Calculated properties

- C2F4/α-cristobalite SiO2(101), single-silanol density 4.9 nm⁻², coverage 0.61 × 10¹⁴ cm⁻², molecular state: ωB97M-V//r2SCAN+rVV10 (remark: the same calculation in r2SCAN+rVV10 missed its lab check; at best metastable, as a reacted form is lower in r2SCAN+rVV10) adsorption energy E_ads (negative = exothermic) -0.33 eV